DFT results

Holes in K2CdP2O7 (C2/c) was studied in r2SCAN + spin-orbit coupling, where its Seebeck coefficient at 900 K and a carrier concentration of 1e+18 cm⁻³ equals 814 uV/K, its Seebeck coefficient at 900 K and a carrier concentration of 1e+19 cm⁻³ equals 616 uV/K, its Seebeck coefficient at 900 K and a carrier concentration of 1e+20 cm⁻³ equals 418 uV/K and its Seebeck coefficient at 900 K and a carrier concentration of 1e+21 cm⁻³ equals 226 uV/K.
Within DFT (r2SCAN), Zr3V3C (Fd-3m) is found to have a mean phonon frequency ⟨ω⟩ for Zr atoms of 159 1/cm, a mean phonon frequency ⟨ω⟩ for V atoms of 170 1/cm and a mean phonon frequency ⟨ω⟩ for C atoms of 488 1/cm.
PbS2 (I4/mcm) was studied in DFT (r2SCAN), where its phonon cutoff frequency equals 497 1/cm, its phonon band center equals 153 1/cm, its θD (from mean phonon frequency) equals 294 K, its largest frequency gap in the phonon band structure equals 244 1/cm, its zero-point energy equals 28.5 meV atom⁻¹ and its constant-volume specific heat capacity at 298 K equals 0.258 J/g·K.
Within DFT (r2SCAN), sodium trithiophosphate (Cmc21) (remark: without LO-TO splitting) is found to have a highest phonon wavenumber at q = 0 (without LO–TO splitting) of 1043 1/cm.